DFT results

Q: What does PBEsol+DMFT at 600 K with a fixed double counting give for tetragonal F1 La1 Mn1 Si1 (P4/nmm) (double counting: fixed, kelvin: 600)?
A: The relative DMFT spectral weight of the magnetic ions at the poorer gap edge (taken as 0 for no gap or a gap set by a wide band) is 0.0 %.